| Compound | Space group | Case | Method | Distance between Fe and its nearest neighbor Se in the +2 charge state [angstrom] | Distance between Fe and its nearest neighbor Se in the +1 charge state [angstrom] | Distance between Fe and its nearest neighbor In in the 0 charge state [angstrom] |
|---|---|---|---|---|---|---|
| γ-InSe | R3m | interstitial Fe | r²SCAN+rVV10 | 2.62 | 2.58 | 2.65 |